Simulation summary

With vdW-DF3-opt1, we obtain for the (110) surface of Hf3ZnO (Cmcm) (9.6 Å film) a DOS within ~0.2 eV of E<sub>F</sub> of 0.926 states/eV per atom. Calculations on TiTeSe<sub>4</sub>O<sub>12</sub> (P-1) with MACE-MPA-0 (machine-learned potential) yield a Θ<sub>D</sub> (elastic) of 286.7 K. With hybrid DFT (HSE06), we obtain for a slab model of the (10-11) surface of aluminum diboride (thickness: approx. 10 Å) a computed band gap of 0.00 eV. With r²SCAN+rVV10, we obtain for a (001)-oriented surface of tungsten titanium oxide WTiO<sub>4</sub> (P2<sub>1</sub>) (film thickness 5.1 Å) a γ<sub>surf</sub> of 1.83 J/m2. With hybrid DFT (HSE06), we obtain for the (110) surface of MgAgCuIn (F-43m) (6.9 Å film) (remark: doubtful: it includes the strain energy of another functional's geometry) a γ<sub>surf</sub> of 0.79 J/m2. With DFT-PBEsol, we obtain for the (100) face of rubidium lithium fluoride (RbLi2F3) (I4/mmm) (slab thickness = 3.8 Å) a γ<sub>surf</sub> of 0.40 J/m2. With DFT (r2SCAN), we obtain for a neutral copper antisite on the zinc site in Cu-Zn compound Cu<sub>7</sub>Zn (Fm-3m) (supercell size: 32 atoms) a DOS within ~0.4 eV of E<sub>F</sub> of 0.282 states/eV per atom. With DFT (r2SCAN), we obtain for iron on the chromium site in hafnium titanium chromium nitride Hf<sub>2</sub>TiCrN<sub>4</sub> (I-4m2) (on 1 of 4 sublattice sites) (remark: doubtful) a DOS within ~0.4 eV of E<sub>F</sub> of 0.359 states/eV per atom, a M<sub>tot</sub> per cell of 12.71 μ_B and a max. atomic spin moment m<sub>s</sub> of 3.221 μ_B. Calculations on the Fe-Pd compound FePd<sub>3</sub> (I4/mmm) with DFT (r2SCAN) yield a DOS within ~0.2 eV of E<sub>F</sub> of 0.524 states/eV per atom, an average Fermi velocity of 4.001 10⁵ m/s, a spin polarisation of the electronic states near the Fermi level of -41.15 % and a max. atomic spin moment m<sub>s</sub> of 3.540 μ_B. Measurements on FePd3 (phase not stated) find an ordered moment of 3 μB (for Fe). Calculations on a neutral palladium antisite on the gallium site in Ru-Pd-Ga compound RuPdGa<sub>2</sub> (Fm-3m) (supercell size: 32 atoms) with DFT (r2SCAN) yield an average outward displacement of the defect's nearest neighbors of 0.089 Å and a maximum change in position of a host atom of 0.097 Å. With rev-vdW-DF2, we obtain for In substituting for Zn (site 2 of 3) in Zn2SiO4-V (Imma) (1 in 8) (remark: doubtful: it includes the strain energy of another functional's geometry) an energy of substitution of 1.82 eV. With HSEsol, we obtain for trirutile nickel tantalate a computed band gap of 4.19 eV. Calculations on a (010)-oriented surface of iridium sesquisulfide (Pbcn) (film thickness 12.0 Å) with hybrid DFT (HSE06) yield a computed band gap of 0.72 eV. With DFT (r2SCAN), we obtain for cobalt on the indium site in pyrochlore indium disilicate (on 1 of 8 sublattice sites) a M<sub>tot</sub> per cell of 4 μ_B and a max. atomic spin moment m<sub>s</sub> of 2.935 μ_B. Calculations on a neutral missing molybdenum atom (site 2 of 2) in MoTiSiC<sub>3</sub> (P3m1) (48-atom supercell, referenced to the pure elements) with hybrid DFT (HSE06) (remark: doubtful: it includes the strain energy of another functional's geometry) yield a ΔE<sub>f</sub> of 3.09 eV. Calculations on a (100)-oriented surface of Mn<sub>2</sub>YPN (Cmcm) (film thickness 7.1 Å) with DFT-PBEsol yield a DOS within ~0.2 eV of E<sub>F</sub> of 0.773 states/eV per atom, a spin polarisation of the electronic states near the Fermi level of -32.63 % and a max. atomic spin moment m<sub>s</sub> of 1.836 μ_B. Calculations on a (110)-oriented surface of Pd<sub>4</sub>SiP (I4<sub>1</sub>/amd) (film thickness 8.0 Å) with MS-PBEl (remark: doubtful) yield a DOS within ~0.2 eV of E<sub>F</sub> of 0.397 states/eV per atom. With DFT (r2SCAN), we obtain for Se substituting for Cl (next to 1 Au) in Cs2CuAuCl6 (I4/mmm) (1 in 18) a M<sub>tot</sub> per cell of 1 μ_B and a max. atomic spin moment m<sub>s</sub> of 0.555 μ_B. Calculations on cadmium on the mercury site in rubidium sodium mercury fluoride Rb<sub>2</sub>NaHgF<sub>6</sub> (Fm-3m) (on 1 of 4 sublattice sites) with DFT-PBEsol (remark: doubtful: the average over energy may be far from the value at the Fermi level itself, and can even change the other way) yield a DOS within ~0.4 eV of E<sub>F</sub> of 0.502 states/eV per atom. Calculations on a (001)-oriented surface of ullmannite-type BiIrTe (film thickness 9.8 Å) with TASK yield a computed smallest valence-to-conduction band gap at the same k-point of 0.490 eV. With MACE-MPA-0 (machine-learned potential), we obtain for a neutral missing rhodium atom (5-fold site) in barium rhodium germanide BaRh<sub>6</sub>Ge<sub>4</sub> (P-6m2) (33-atom supercell, referenced to the pure elements) a ΔE<sub>f</sub> of 1.72 eV. With DFT-PBEsol, we obtain for molybdenum on the manganese site in yttrium manganese platinum silicide Y<sub>2</sub>MnPt<sub>3</sub>Si<sub>4</sub> (P-4m2) (on 1 of 4 sublattice sites) (remark: doubtful: the cells may be in different spin or electronic states, so their differences needn't come from the stated change) an energy of substitution of 0.16 eV. Calculations on gallium on the vanadium site (site 4 of 4) in vanadyl difluoride (P1) (on 1 of 12 sublattice sites) with DFT (r2SCAN) yield a cell length a of 5.105 Å, a unit-cell edge length b of 5.113 Å, a lattice parameter c of 9.130 Å, an average bond length at the dopant site (6 nearest neighbors) of 1.908 Å and a volume change per atom of -0.284 %. With BLYP, we obtain for the copper germanide Cu<sub>2</sub>Ge (P4/nmm) a DOS within ~0.4 eV of E<sub>F</sub> of 0.332 states/eV per atom. Calculations on Zn<sub>4</sub>Ag<sub>2</sub>Sc<sub>8</sub>MgLi (P2/m) with WC (remark: doubtful: it includes the strain energy of another functional's geometry) yield an E<sub>f</sub> of -0.24 eV per atom. With N12, we obtain for a (110)-oriented surface of Ta-W-Mo compound Ta<sub>4</sub>WMo (P4/mmm) (film thickness 6.8 Å) (remark: doubtful: it includes the strain energy of another functional's geometry) a γ<sub>surf</sub> of 3.03 J/m2. With DFT (r2SCAN), we obtain for a (100)-oriented surface of Sr-In-Bi compound SrIn<sub>2</sub>Bi (Pmmn) (film thickness 7.3 Å) a γ<sub>surf</sub> of 0.38 J/m2. Calculations on tin on the aluminum site (site 1 of 2) in monocalcium aluminate (P2<sub>1</sub>/m) (on 1 of 8 sublattice sites) with AM05 yield a computed maximum gap around the Fermi energy of 3.074 eV and a computed occupied-unoccupied gap of 0.000 eV. With SOGGA11, we obtain for antimony on the tin site in Pd-Au-Sn compound PdAuSn<sub>4</sub> (P4/mmm) (on 1 of 16 sublattice sites) a DOS within ~0.4 eV of E<sub>F</sub> of 0.458 states/eV per atom. With r²SCAN+SOC, we obtain for a (110)-oriented surface of Ca-Y-Pt compound CaYPt<sub>2</sub> (Fm-3m) (film thickness 4.9 Å) (remark: doubtful: it includes the strain energy of another functional's geometry) a γ<sub>surf</sub> of 0.93 J/m2. Calculations on the Fe-Pd-Ni compound Fe<sub>2</sub>Pd<sub>3</sub>Ni<sub>3</sub> (Pmmm) with WC yield a DOS within ~0.4 eV of E<sub>F</sub> of 0.922 states/eV per atom, a spin polarisation of the electronic states near the Fermi level of -60.12 % and a max. atomic spin moment m<sub>s</sub> of 3.023 μ_B. Calculations on As substituting for Si in C54 TiSi2 (Fddd) (1 in 24) with DFT (r2SCAN) yield a cell length a of 4.785 Å, a unit-cell edge length b of 8.240 Å, a lattice parameter c of 8.537 Å, an average bond length at the dopant site (10 nearest neighbors) of 2.697 Å and a volume change per atom of 0.489 %.